Simulation summary

[DFT-r2SCAN] alpha-SrSiO3 (C2/c): particle elongation (Gibbs–Wulff construction) = 1.44, flatness of the equilibrium crystal shape = 1.127, percentage area of the main crystallographic form in the equilibrium habit = 27 %, ⟨γ⟩_Wulff = 0.85 J m⁻², energy of formation of a 5 nm nanocrystal = -3.163 eV atom⁻¹
[r2SCAN+rVV10] tetragonal Sr2Sb (I4/mmm): particle elongation (Gibbs–Wulff construction) = 1.09, flatness of the equilibrium crystal shape = 1, percentage area of the main crystallographic form in the equilibrium habit = 28 %, ⟨γ⟩_Wulff = 0.59 J m⁻², energy of formation of a 5 nm nanocrystal = -0.882 eV atom⁻¹, ECS sphericity = 0.93
[DFT-r2SCAN] orthorhombic YNi2Ga5 (Immm): particle elongation (Gibbs–Wulff construction) = 1.04, flatness of the equilibrium crystal shape = 1.051, percentage area of the main crystallographic form in the equilibrium habit = 36 %, ⟨γ⟩_Wulff = 1.18 J m⁻², energy of formation of a 5 nm nanocrystal = -0.356 eV atom⁻¹, ECS sphericity = 0.93
[DFT-r2SCAN] trigonal YGaTeO6 (P-31c): particle elongation (Gibbs–Wulff construction) = 1.03, flatness of the equilibrium crystal shape = 1, percentage area of the main crystallographic form in the equilibrium habit = 64 %, ⟨γ⟩_Wulff = 1.26 J m⁻², energy of formation of a 5 nm nanocrystal = -2.136 eV atom⁻¹, ECS sphericity = 0.936
[DFT-r2SCAN] La3ScO6 (R-3): particle elongation (Gibbs–Wulff construction) = 1, flatness of the equilibrium crystal shape = 1.03, percentage area of the main crystallographic form in the equilibrium habit = 36 %, ⟨γ⟩_Wulff = 0.98 J m⁻², energy of formation of a 5 nm nanocrystal = -3.583 eV atom⁻¹, ECS sphericity = 0.92
[DFT-r2SCAN] tetragonal HfNi4P2 (P42/mnm): particle elongation (Gibbs–Wulff construction) = 1, flatness of the equilibrium crystal shape = 1.06, ⟨γ⟩_Wulff = 1.90 J m⁻², energy of formation of a 5 nm nanocrystal = -0.622 eV atom⁻¹, ECS sphericity = 0.95, {001} Wulff area fraction = 3.9 %
[DFT-r2SCAN] Sc3S4 (I4/mmm): particle elongation (Gibbs–Wulff construction) = 1.36, flatness of the equilibrium crystal shape = 1, percentage area of the main crystallographic form in the equilibrium habit = 72 %, ⟨γ⟩_Wulff = 0.58 J m⁻², energy of formation of a 5 nm nanocrystal = -2.064 eV atom⁻¹, ECS sphericity = 0.80
[DFT-r2SCAN] cubic PtBe4Al (F-43m): particle elongation (Gibbs–Wulff construction) = 1, flatness of the equilibrium crystal shape = 1, percentage area of the main crystallographic form in the equilibrium habit = 44 %, ⟨γ⟩_Wulff = 1.597 J m⁻², energy of formation of a 5 nm nanocrystal = -0.348 eV atom⁻¹, ECS sphericity = 0.96